LaIrSbO in P4/nmm was studied in r2SCAN, where its density equals 9.68 g/cm³, its energy above competing phases equals 18 meV/atom, its cohesive energy equals 6.03 eV/atom and its states at Fermi level equals 0.31 per eV per atom.

hexagonal Ca2La3Ge3 in P63/mcm, no. 193 was studied in PBE, where its density equals 5.04 g/cm³, its energy above competing phases equals 1 meV/atom, its cohesive energy equals 4.18 eV/atom and its states at Fermi level equals 0.33 per eV per atom.

Within r2SCAN, tetragonal ordered TlI1.5Br0.5 in I4mm, no. 107 is found to have a density of 5.67 g/cm³, an energy above competing phases of 13 meV/atom and a cohesive energy of 2.12 eV/atom.

tetragonal SrRhIrAs2 in I-4m2, no. 119 was studied in r2SCAN, where its density equals 8.82 g/cm³, its energy above competing phases equals 7 meV/atom, its cohesive energy equals 4.82 eV/atom and its states at Fermi level equals 0.41 per eV per atom.

orthorhombic Cs2LiAlSb2 in Ibam, no. 72 was studied in r2SCAN+rVV10, where its density equals 4.41 g/cm³ and its cohesive energy equals 2.76 eV/atom.

rhombohedral RbBiSe2 in R-3m, no. 166 was studied in r2SCAN+rVV10, where its density equals 5.94 g/cm³ and its cohesive energy equals 3.11 eV/atom.

TlAuGe2Br4 in I4/mcm was studied in r2SCAN+rVV10, where its density equals 6.53 g/cm³, its cohesive energy equals 2.95 eV/atom and its states at Fermi level equals 0.011 per eV per atom.

Measurements on BiRhTe (pyrite type) find a density of 10.61 g/cm³ (298 K, X-ray density). Within r2SCAN+rVV10, trigonal BiRhTe in P3m1, no. 156 is found to have a density of 9.96 g/cm³, an energy above competing phases of 193 meV/atom, a cohesive energy of 3.87 eV/atom and a states at Fermi level of 0.69 per eV per atom.

tetragonal MgIn2 in I41/amd, no. 141 was studied in PBE, where its density equals 5.65 g/cm³, its energy above competing phases equals 6 meV/atom, its cohesive energy equals 2.10 eV/atom and its states at Fermi level equals 0.45 per eV per atom.

Within r2SCAN, Li2Mg2In in R-3m is found to have a density of 3.01 g/cm³, an energy above competing phases of 30 meV/atom, a cohesive energy of 2.00 eV/atom and a states at Fermi level of 0.26 per eV per atom.

monoclinic HAsO2 in P21, no. 4 was studied in r2SCAN+D4, where its density equals 3.25 g/cm³.

δ-TaNi3 was studied in r2SCAN, where its density equals 12.36 g/cm³, its energy above competing phases equals -68 meV/atom, its cohesive energy equals 5.82 eV/atom and its states at Fermi level equals 0.59 per eV per atom.

rhombohedral Lu4ReTe2 in R-3m, no. 166 was studied in r2SCAN+rVV10, where its density equals 10.40 g/cm³, its energy above competing phases equals 414 meV/atom, its cohesive energy equals 4.92 eV/atom and its states at Fermi level equals 0.43 per eV per atom.

Within r2SCAN+rVV10, rhombohedral CaTiF6 in R-3, no. 148 is found to have a density of 2.96 g/cm³ and a cohesive energy of 5.49 eV/atom.

hexagonal Na2MgPb in P63/mmc, no. 194 was studied in r2SCAN+rVV10, where its density equals 4.11 g/cm³, its energy above competing phases equals -29 meV/atom, its cohesive energy equals 2.03 eV/atom and its states at Fermi level equals 0.02 per eV per atom.

Within r2SCAN+rVV10, tetragonal BaSr2GaS4Cl in I4/mcm, no. 140 is found to have a density of 4.12 g/cm³, an energy above competing phases of -18 meV/atom and a cohesive energy of 4.71 eV/atom.

Within r2SCAN, Cs2AuSn2 in C2/c is found to have a density of 5.94 g/cm³, an energy above competing phases of 52 meV/atom, a cohesive energy of 2.63 eV/atom and a states at Fermi level of 0.29 per eV per atom.

As measured, Hf3AlN (phase not stated) has a density of 11.2 g/cm³ (ceramic). orthorhombic Hf3AlN in Cmcm, no. 63 was studied in r2SCAN, where its density equals 11.52 g/cm³, its energy above competing phases equals -36 meV/atom, its cohesive energy equals 6.54 eV/atom and its states at Fermi level equals 0.46 per eV per atom.

Within r2SCAN+rVV10, Si(OH)F3 in P-1 is found to have a density of 3.25 g/cm³, an energy above competing phases of 31 meV/atom and a cohesive energy of 4.87 eV/atom.

Within r2SCAN, tetragonal ThAsS in P4/nmm, no. 129 is found to have a density of 8.31 g/cm³, an energy above competing phases of 29 meV/atom, a cohesive energy of 5.68 eV/atom and a states at Fermi level of 0.34 per eV per atom.

As measured, PbGa2GeS6 (orthorhombic, Fdd2) has a density of 4.2537 g/cm³ (calculated from X-ray cell). PbGa2GeS6 in P1 was studied in r2SCAN+rVV10, where its density equals 4.36 g/cm³, its energy above competing phases equals 24 meV/atom and its cohesive energy equals 3.84 eV/atom.

Within r2SCAN, tetragonal BaPd2Tl2 in I4/mmm, no. 139 is found to have a density of 9.73 g/cm³, an energy above competing phases of 52 meV/atom, a cohesive energy of 3.32 eV/atom and a states at Fermi level of 0.58 per eV per atom.

Within r2SCAN+rVV10, monoclinic CsBiO2 in C2/c, no. 15 is found to have a density of 6.63 g/cm³, an energy above competing phases of -28 meV/atom and a cohesive energy of 3.76 eV/atom.

tetragonal ReGaAl2 in P42/mnm, no. 136 was studied in r2SCAN, where its density equals 7.01 g/cm³, its cohesive energy equals 4.54 eV/atom and its states at Fermi level equals 0.456 per eV per atom.